Simulation summary

Formula; System; Functional; Remark; Result
SiHCl3 adsorbed on Si-terminated NbSi2(10-12) precovered with 3.9 N(CH3)2 per nm²; 1.53 nm² cell; rev-vdW-DF2; -; "intra-adsorbate Cl–Si bond length 2.05 Å; intra-adsorbate Si–H bond length 1.48 Å"
SiCl4 adsorbed on Ru/Si-terminated CsCl-type RuSi(110) precovered with 3.1 PF3 per nm²; cell cross-section 0.97 nm^2; rev-vdW-DF2; -; intra-adsorbate Cl–Si bond length 2.04 Å
Si2Cl6 adsorbed on the CH2CHCH2-precovered (1.7 nm⁻²), Ni/Si-terminated NiSi(111) surface; cell cross-section 1.16 nm^2; rev-vdW-DF2; -; "intra-adsorbate Cl–Si bond length 2.05 Å; silicon–silicon bond length in the adsorbate 2.37 Å"
SiH2Cl2 adsorbed on Si-terminated MnP-type RhSi(011) (axes b < a < c) precovered with 17.7 F per nm²; cell cross-section 1.58 nm^2; rev-vdW-DF2; "the surface itself rearranges; the layer rearranges into a lower form than its reference; an adsorbed state may be short-lived; the layer has a lower arrangement that the search missed; may include a further rebuilding of the surface"; "intra-adsorbate Cl–Si bond length 2.06 Å; intra-adsorbate Si–H bond length 1.48 Å"